r2SCAN+rVV10 predicts that a shorted capacitor of polar (Pca21) Hf0.5Zr0.5O2 (001) between Mo(110) electrodes (8 cation planes thick, ordered alloy, bcc Mo strained to fit the film, abrupt single-domain model, polarization counted from cubic fluorite, with 1/2 N added for each outermost cation at its top interface, polarized toward the top interface, at the interface that the polarization points away from) (remark: not checked against measurements) has an areal density of Zr(film)–Mo(electrode) contacts of 13.9 per nm², a shortest Zr(film)–Mo(electrode) distance of 2.94 Å and an average length of interfacial contacts between Zr atoms of the film and Mo atoms of the electrode of 3.41 Å.